First-principles data

monoclinic Ga2O3, Li_Ga-Zn_Ga complex, charge 0, spin 1/2, on the Ga site with 4 O at a mean 1.84 Å and the Ga site with 4 O at a mean 1.84 Å, about C1 symmetry, nucleus: Ga with 4 O at 1.83 to 1.86 Å, 3.2 Å from the atom with the most spin | DD-PBE0 on HSE06 geometries | nuclear quadrupole coupling constant (NQCC) of gallium-69 -15.4 MHz | ∫(ρ↑ − ρ↓) dV over the atom's Voronoi cell -0.003 electrons
wurtzite GaN, Li_Ga-Mn_Ga complex, charge +1, spin 1/2, about Cs symmetry, nucleus: Ga with 4 N at 1.93 to 2.02 Å, 3.2 Å from the atom with the most spin, mean of 2 alike | DD-PBE0 on HSE06 geometries (remark: the ground state is unsure; may not be the lowest state of this charge; may be spin-contaminated) | nuclear quadrupole coupling constant (NQCC) of gallium-69 21.5 MHz | ∫(ρ↑ − ρ↓) dV over the atom's Voronoi cell 0.008 electrons